- MgZnO₂ in R-3m, F on the O site (F_O), 1 in 14: WC (remark: doubtful: it includes the strain energy of another functional's geometry) substitution energy E_sub 1.2 eV
- (100) Pt2Mo-type VNi₂ surface in Immm, 7.5 Å film: MACE-MPA-0 (machine-learned potential) E_surf 2.6 J/m^2
- Sn₃GeSe₈ in P-3m1, 2D sheet, 2 layers: optB86b-vdW theoretical smallest direct gap 0.375 eV
- Al₆As₄SbP in Cm: PBE cell volume per atom 24 Å³ per atom
- (100) MgIn₃ surface in I4/mmm, 9.2 Å film: r2SCAN E_surf 0.5 J/m^2
- ZrSnGe2O8 in P-1: PBEsol mean nearest-neighbour (NN) distance of zirconium for a coordination number of 6 2.158 Å
- WMoGe₂Si₂ in Amm2, neutral W antisite on the Mo site (W_Mo), 36-atom cell: r²SCAN+SOC DOS within ~0.4 eV of EF 0.150 states/eV per atom
- Si3Ge2Sn in Imm2, (100) surface, 4.1 Å film, hydrogen-capped: PBEsol VBM depth below vacuum 4.8 eV
- β-Si3N4 in P63/m, (0001) surface, 5.9 Å film: non-SCC DFTB (tight binding) E_surf 1.6 J/m^2 [experiment: Si3N4 (phase not stated): mean surface energy = 1.8 J/m² (clean powder)]
- cubic barium titanium oxide: PBEsol a-axis lattice constant 3.984 Å [experiment: a = 3.98 Å (E2_1 (perovskite type))]
- AlCu in P-6m2, Si on the Al site (Si_Al), 1 in 18: PBEsol (remark: doubtful) DOS within ~0.4 eV of EF 0.259 states/eV per atom
- ScGaN₂ in R-3m: LDA theoretical smallest direct gap 2.806 eV
- GaAlSb2 in R3m, Cd substituting for Al, 1 in 7: PBEsol theoretical largest energy gap near the Fermi level 0.210 eV, theoretical E_gap (HOMO-LUMO) 0.000 eV
- (11-20) Hg₂SSe surface in P3m1, 8.7 Å film: PBEsol (remark: doubtful: it includes the strain energy of another functional's geometry) E_surf 0.2 J/m^2
- Ge3C in R3m, (11-20) surface, 3.7 Å film: PBE VBM depth below vacuum 4.6 eV
- (001) CoWP surface in Pnma, 6.7 Å film: vdW-DF work function 4.1 eV
- WMoSeTe₃ in C2/m: rev-vdW-DF2 cell volume per atom 24 Å³ per atom
- Hg₂ZnCdTe₄ in I-42m: PBE ρ 6.551 g/cm3, mean NN distance 2.754 Å, a-axis lattice constant 6.514 Å, cell length c 13.02 Å, mean nearest-neighbour (NN) distance of zinc for a coordination number of 4 2.685 Å, mean nearest-neighbour (NN) distance of cadmium for a coordination number of 4 2.864 Å
- (100) TiVO₄ surface in P-42₁m, 6.8 Å film: r2SCAN work function 5.6 eV
- CdZnO₂ in Pmn2₁: LDA (remark: doubtful: the gap is so narrow that the bands may be crossed or inverted) theoretical smallest direct gap 0.017 eV
- (10-10) hcp palladium surface in P6₃/mmc, 11.8 Å film: PBE DOS within ~0.2 eV of EF 2.083 states/eV per atom
- Al₃In₃Ga₂P₂As₆ in Pm: PET-OMat-S (machine-learned potential) formation energy per atom -0.4 eV atom⁻¹
- (010) Ge₅STe₄ surface in Cm, 6.2 Å film: HSE06@PBE theoretical smallest direct gap 1.078 eV
- ZnCdSe₂ in P-4m2: MACE-MPA-0+D3(BJ) (machine-learned potential) shear modulus (VRH average) 13.10 GPa, VRH Young's modulus 33.39 GPa
- antiperovskite potassium auride oxide, F on the O site (F_O), 1 in 7: PBEsol substitution energy E_sub -2.4 eV
- (11-20) Si₅CGe₄ surface in R3m, 5.6 Å film: PBEsol work function 4.7 eV
- WMoAl₁₀ in P312, Si on the Al site (Si_Al) (site 2 of 5), 1 in 30: PBE DOS within ~0.4 eV of EF 0.202 states/eV per atom
- WSeTe in Imm2, 2D sheet, 2 layers: rev-vdW-DF2 mean NN distance 2.608 Å, thickness d from the bottommost to the topmost atom 10.72 Å, average interlayer distance d 6.969 Å
- Bi₄Sb₂S₉, 2D sheet: rev-vdW-DF2 E_vac − E_CBM 5.4 eV
- (010) Ru₂PtNi surface in Cm, 6.6 Å film: LDA (remark: doubtful: it includes the strain energy of another functional's geometry) E_surf 3.1 J/m^2
- (10-10) TaNbC₂ surface in R-3m, 4.6 Å film: PBE work function 4.4 eV
- AgInSTe in R3m: SevenNet-l3i5 (machine-learned potential) elastic tensor component C11 71.70 GPa, elastic tensor component C12 46.80 GPa, elastic tensor component C13 39.66 GPa, elastic tensor component C33 70.09 GPa, elastic tensor component C44 -2.96 GPa